An O atom (bonded to 1 In, 1 Ga and 2 Zn; 2.36 Å from the defect) at interstitial H (charge +1; as a hydroxyl; nearest metals Ga at 2.4 Å, Zn at 2.5 Å, Zn at 2.6 Å, In at 2.9 Å and Zn at 2.9 Å) in amorphous InGaZnO$_4$ cooled from the melt at 270 K/ps was studied in r2SCAN (remark: not checked against measurements; a learned potential made the glass; includes a lasting rearrangement of the glass; without the cell's charged background, about 0.2 eV higher per unit of positive charge; with the core hole its sign may differ), where its initial-state O 1s core-level binding energy shift relative to the O average in the defect-free film equals -0.49 eV and its O 1s BE shift (initial state only, same atom, defective minus pristine) equals 0.04 eV.

loss of H from the side group of cyclo[C(C(CH)(CH$_3$))CHCHC(CH$_2$)CHCH]* to the surface, giving cyclo[C(C(C)(CH$_3$))CHCHC(CH$_2$)CHCH]* + H*, on Ru(0001) was studied in rev-vdW-DF2, where its C-H bond length in the transition state (breaking bond) equals 1.56 angstrom, its modulus of the imaginary harmonic frequency of the transition structure on a rigid slab equals 804 cm^-1, its transition-state net Bader charge of the adsorbate equals -0.89 e and its ZPE difference between transition state and initial state equals -0.08 eV.

The B–vacancy complex ($\mathrm{B_{Si}}$–$\mathrm{V_{O}}$) in alpha-quartz SiO$_2$ (μ$_{tot}$(q = 0) = 1 μB, μ$_{tot}$(q = -1) = 0 μB) was studied in HISS (remark: the pair isn't bound at some charges; one vibration describes it poorly; such barriers missed their lab check, and real ones can be far lower), where its classical electron trapping barrier from configuration-coordinate potential energy curves, defect charge 0 before capture equals 0.38 eV, its electron capture barrier from Marcus theory (initial charge state 0) equals 0.01 eV, its classical hole capture barrier at charge -1 from the configuration coordinate diagram equals 2.12 eV and its non-radiative hole-capture barrier by Marcus theory, starting from charge state -1 equals 1.17 eV.

the Ca vacancy in the terminating Ca layer of C15-structured Al$_2$Ca(311) (unreconstructed surface, lowest-energy termination) was studied in RPBE (remark: not checked against measurements; its lowest form is Al vacancy plus Al on Ca's site; this ideal face wouldn't be stable in equilibrium), where its E$_{form}$^eff (T = 300 °C, vs. bulk crystal at exact stoichiometry) equals 0.81 eV.